First-principles data

r2SCAN meta-GGA predicts that the (10-10) surface of CoSn-type RhPb (RhPb termination above Pb) has a WF of 4.08 eV.
r2SCAN meta-GGA predicts that the (100) surface of Ti3Sb (space group No. 223) (a half layer of Ti termination above Ti2Sb) has a WF of 3.39 eV.
r2SCAN meta-GGA predicts that the (001) surface of HoOs2Si2 (space group No. 139) (Si termination above 2 Os) has a WF of 4.96 eV.
r2SCAN meta-GGA predicts that the (101) surface of ω-FeCu2Al7 (CuAl termination above Al) has a WF of 4.06 eV.
r2SCAN meta-GGA predicts that the (001) surface of Pr2Tl (space group No. 59) (a half layer of Pr termination above Pr) has a WF of 2.92 eV.
r2SCAN meta-GGA predicts that the (010) surface of La4CoSnBi (space group Cmcm) (ending in La over La and SnBi) has a WF of 2.74 eV.
r2SCAN meta-GGA gives the (110) surface of V4MoFe (space group No. 123) (V4MoFe termination above V4MoFe) a WF of 4.61 eV.
r2SCAN meta-GGA predicts that the (010) surface of Ca8Al3 (space group No. 2) (a half layer of Ca2Al termination above Ca) has a WF of 2.98 eV.
r2SCAN meta-GGA predicts that the (110) surface of Mn3GeC (space group No. 221) (a half layer of Mn termination above MnGeC) has a WF of 3.62 eV.
r2SCAN meta-GGA gives the (110) surface of B20 FeGe (Ge termination above Ge and Fe) a WF of 4.87 eV.
r2SCAN meta-GGA predicts that the (100) surface of perovskite-type ScRh3B (ScRh termination above Rh2B) has a WF of 4.28 eV.
r2SCAN meta-GGA predicts that the (110) surface of PrFe4Sb12 (space group No. 204) (Sb termination above 2 Sb) has a WF of 4.60 eV.
r2SCAN meta-GGA gives the (010) surface of Au3SnP7 (space group P21/m) (ending in half a plane of AuSnP over Au) a WF of 4.73 eV.
r2SCAN+rVV10 gives the (101) surface of HoZrSb (space group No. 139) (Sb termination above Zr) a WF of 4.28 eV.
r2SCAN meta-GGA predicts that the (110) surface of C15 CaAl2 (CaAl termination above Al) has a WF of 3.14 eV.
r2SCAN meta-GGA predicts that the (311) surface of InCr2Se4 (space group Fd-3m) (ending in Cr (out of 3 Cr) over 2 Se) has a WF of 4.47 eV.
r2SCAN meta-GGA predicts that the (10-1) surface of Fe7Al12 (space group P-1) (ending in Al over Al, FeAl2, Al, Fe5Al2, Al, FeAl2, Al, Al, Al and FeAl3) has a WF of 4.10 eV.
r2SCAN meta-GGA gives the (100) surface of Mo5As4 (space group No. 87) (As termination above Mo) a WF of 4.67 eV.
r2SCAN meta-GGA gives the (110) surface of Rh5Ge3 (space group No. 55) (Ge termination above Rh) a WF of 4.58 eV.
r2SCAN meta-GGA predicts that the (100) surface of Ti4N (space group No. 65) (Ti termination above Ti2N) has a WF of 3.70 eV.
r2SCAN meta-GGA gives the (02-21) surface of Sr3CaRhO6 (space group R-3c) (ending in O (out of SrCaO2) over O and Sr) a WF of 3.72 eV.
r2SCAN meta-GGA predicts that the (103) surface of SrPd2As2 (space group No. 139) (Pd termination above As) has a WF of 3.76 eV.
r2SCAN meta-GGA gives the (100) surface of Ti2NiP5 (space group No. 62) (P termination above P) a WF of 4.80 eV.
r2SCAN+rVV10 predicts that the (0001) surface of V2MoSe2S4 (space group No. 156) (S termination above V, S and Se) has a WF of 5.91 eV.
r2SCAN meta-GGA predicts that the (0001) surface of PdAuBi2 (space group No. 164) (Bi termination above Pd) has a WF of 4.23 eV.
r2SCAN meta-GGA predicts that the (001) surface of Zr2CN (space group P4/mmm) (ending in ZrN over ZrC) has a WF of 2.21 eV.
r2SCAN meta-GGA predicts that the (20-1) surface of MgAu4Al (space group C2/m) (ending in Au over Mg) has a WF of 4.68 eV.
r2SCAN meta-GGA gives the (101) surface of EuPtAs (space group No. 109) (Eu termination above As) a WF of 2.80 eV.
r2SCAN meta-GGA gives the (0001) surface of YAuIn (space group No. 189) (Au2In3 termination above Y3Au) a WF of 4.38 eV.
r2SCAN meta-GGA predicts that the (001) surface of Ca4PtZn3 (space group No. 25) (Ca termination above Pt) has a WF of 2.60 eV.
r2SCAN meta-GGA predicts that the (110) surface of Fe3Ge (space group No. 221) (FeGe termination above 2 Fe) has a WF of 4.35 eV.
r2SCAN meta-GGA gives the (10-11) surface of CaPd5 (space group P6/mmm) (ending in half a plane of Pd over Pd and CaPd2) a WF of 4.41 eV.